Pb hopping along Ge(for Si¹⁺)-Si¹⁺-O at a Si(110)/SiO2 interface, model D (entry 51: Si-Si 2.46 Å, Si-O-Si 149°) at +3.0% strain by PET-MAD (a learned potential) → energy difference for the hop (final minus initial) 0.0242 eV, activation barrier Ea for the diffusion jump 0.482 eV
pathway for SnHF insertion into the H3Si-PH2 bond by r2SCAN (PySCF) → prereactive complex binding energy 65.46 kJ/mol, insertion barrier height 72.83 kJ/mol, reaction energy E_rxn -72.45 kJ/mol